DFT results

the reaction H2O2* → 2 OH* on Mo(110) precovered with 2.3 acac per nm², 1.75 nm² cell, acac: acetylacetonate
functional: harmonic transition-state theory on rev-vdW-DF2
remark: this method missed its lab check on clean surfaces' barriers; the layer rearranges into a lower form than its reference; the layer has a lower arrangement that the search missed; no saddle, as the path falls straight to the products; may be too fast, as any rise to the separated fragments isn't counted; a reactant or product has no intact minimum
log₁₀(k_−1/s⁻¹), reverse step, per site with θ = 1 for each reacting adsorbate, T = 300 °C: -28.6

reaction Hf(MeCp)2(NH2)* → Hf(MeCp)2(NH)* + H* on Hf/N-terminated HfN(100)
functional: harmonic transition-state theory on optB88-vdW//rev-vdW-DF2
remark: the same calculation in rev-vdW-DF2 missed its lab check on barriers; an adsorbate's ring lies on the surface, and has nearly left its metal
log₁₀(k_−1/s⁻¹), reverse step, per site with θ = 1 for each reacting adsorbate, T = 300 °C: -6.9

step in which adsorbed Al(CH3)2Cl2 and adsorbed RuCl(CO)3 react to give adsorbed Ru(CH3)Cl(CO)3 and adsorbed Al(CH3)Cl2 on Al/Ru-terminated RuAl(110)
functional: harmonic transition-state theory on r2SCAN+rVV10//rev-vdW-DF2
remark: the same calculation in rev-vdW-DF2 missed its lab check on barriers; the barrier may be far too high, as the path may not begin at the reactant's lowest pose; the path may not begin at the reactant's pose; the slab's lower magnetic state isn't used
log₁₀(k_−1/s⁻¹), reverse step, per site with θ = 1 for each reacting adsorbate, T = 300 °C: -13.1

surface step Ti(N(CH3)2)2(NH3)Cl2* → Ti(N(CH3)2)2(NH3)Cl* + Cl* on the mixed N/Ti-terminated TiN(100) surface
functional: harmonic transition-state theory on r2SCAN+rVV10//rev-vdW-DF2
remark: the same calculation in rev-vdW-DF2 missed its lab check on barriers; a lower minimum than the products' lies just after the saddle
log₁₀(k_−1/s⁻¹), reverse step, per site with θ = 1 for each reacting adsorbate, T = 300 °C: 10.2

elementary step Rh(CF3C(O)CC(CF3)O)(CO)2* → Rh(CO)2* + CF3C(O)CC(CF3)O* over the Rh(111) slab
functional: harmonic transition-state theory on RPBE//rev-vdW-DF2
remark: a ligand is bound by another atom than usual; the saddle has no imaginary mode on a rigid slab; the barrier may be far too high, as the path may not begin at the reactant's lowest pose
log₁₀(k_−1/s⁻¹), reverse step, per site with θ = 1 for each reacting adsorbate, T = 300 °C: 9.0

the reaction RuCl* → Ru* + Cl* on Ru/Si-terminated CsCl-type RuSi(110) precovered with 14.4 Si per nm², 0.97 nm² cell
functional: harmonic transition-state theory on optB88-vdW//rev-vdW-DF2
remark: the same calculation in rev-vdW-DF2 missed its lab check on clean surfaces' barriers; the surface itself rearranges
log₁₀(k_−1/s⁻¹), reverse step, per site with θ = 1 for each reacting adsorbate, T = 300 °C: 9.3

reaction SiCl* → Cl* + Si* on Si-terminated tetragonal WSi2(112) precovered with 12.1 O per nm², periodic surface cell of 1.24 square nanometres
functional: harmonic transition-state theory on rev-vdW-DF2
remark: this method missed its lab check on clean surfaces' barriers; the surface itself rearranges; the layer rearranges into a higher form than its reference, and a lower one may exist; the barrier may be far too high, as the path may not begin at the reactant's lowest pose; the saddle has no imaginary mode on a rigid slab; may include a further rebuilding of the surface; the products may have a lower form, or attract
log₁₀(k_−1/s⁻¹), reverse step, per site with θ = 1 for each reacting adsorbate, T = 300 °C: 5.6

the reaction Al(N(CH3)2)2(Cp)* → Al(N(CH3)2)(Cp)* + N(CH3)2* on Al-terminated Ni2Al3(10-11)
functional: harmonic transition-state theory on RPBE//rev-vdW-DF2
log₁₀(k_−1/s⁻¹), reverse step, per site with θ = 1 for each reacting adsorbate, T = 300 °C: 0.9
log10 of the reactive sticking probability at 300 °C: -4.6

reaction Ni(dmap)2* → Ni(CH3N(CH3)CH2C(CH3)O)(dmap)* + H* on Al-terminated NiAl(100), dmap: 1-dimethylamino-2-propoxide
functional: harmonic transition-state theory on optB88-vdW//rev-vdW-DF2
remark: the same calculation in rev-vdW-DF2 missed its lab check on barriers; close to its periodic image, so may depend on the cell's size; the barrier may be too low, as DFT didn't follow the whole path
log₁₀(k_−1/s⁻¹), reverse step, per site with θ = 1 for each reacting adsorbate, T = 300 °C: 3.5

the reaction Al(CH3CH(CH2)CH3)3* + ZrCpCl3* → Al(CH3CH(CH2)CH3)3Cl* + ZrCpCl2* on Al-terminated D023-ZrAl3(110)
functional: harmonic transition-state theory on rev-vdW-DF2
remark: this method missed its lab check on barriers; only an estimate, as no saddle converged; a reactant or product has no intact minimum
log₁₀(k_−1/s⁻¹), reverse step, per site with θ = 1 for each reacting adsorbate, T = 300 °C: 5.4

the reaction Co(tmeda)(CH3)Cl* + H* → Co(tmeda)Cl* + CH4* on Co(0001), tmeda: tetramethylethylenediamine
functional: harmonic transition-state theory on rev-vdW-DF2
remark: this method missed its lab check on barriers; a pose with a barely broken bond is lower; the barrier may be far too high, as the path may not begin at the reactant's lowest pose; only an estimate, as no saddle converged; further bonds break past the saddle
log₁₀(k_−1/s⁻¹), reverse step, per site with θ = 1 for each reacting adsorbate, T = 300 °C: -6.9

surface step Mo(PF3)(ads) → Mo(ads) + PF3(ads) on Mo5Si3(110) with Si termination
functional: harmonic transition-state theory on optB88-vdW//rev-vdW-DF2
remark: the same calculation in rev-vdW-DF2 missed its lab check on barriers
log₁₀(k_−1/s⁻¹), reverse step, per site with θ = 1 for each reacting adsorbate, T = 300 °C: 5.6

reaction Ru(C2H5)Cp(CO)2* → Ru(C2H4)Cp(CO)2* + H* on Ru(10-15)
functional: harmonic transition-state theory on rev-vdW-DF2
remark: this method missed its lab check on barriers; an adsorbate's ring lies on the surface, and has nearly left its metal
log₁₀(k_−1/s⁻¹), reverse step, per site with θ = 1 for each reacting adsorbate, T = 300 °C: -12.1

reaction Si2H6* → 2 SiH3* on Ni/Si-terminated NiSi(111) precovered with 0.6 iPr-dad per nm², 1.54 nm² cell, iPr-dad: 1,4-diisopropyl-1,4-diazabutadiene
functional: harmonic transition-state theory on optB88-vdW//rev-vdW-DF2
remark: the same calculation in rev-vdW-DF2 missed its lab check on clean surfaces' barriers
log₁₀(k_−1/s⁻¹), reverse step, per site with θ = 1 for each reacting adsorbate, T = 300 °C: -7.0
log10(reaction probability per collision from the gas) at 300 °C, site blocking by the layer ignored: -5.2

bond scission of adsorbed AlH3 that gives AlH2* and H* on platinum (111)
functional: harmonic transition-state theory on r2SCAN+rVV10//rev-vdW-DF2
remark: the same calculation in rev-vdW-DF2 missed its lab check on barriers; a bond is so stretched that an adsorbate may be little more than its pieces
log₁₀(k_−1/s⁻¹), reverse step, per site with θ = 1 for each reacting adsorbate, T = 300 °C: 9.8

dissociation of adsorbed SiClI3 into adsorbed SiClI2 and I on the Co/Si-terminated CoSi2(110) surface
functional: harmonic transition-state theory on RPBE//rev-vdW-DF2
log₁₀(k_−1/s⁻¹), reverse step, per site with θ = 1 for each reacting adsorbate, T = 300 °C: 0.1
log10 of the reactive sticking probability at 300 °C: -7.4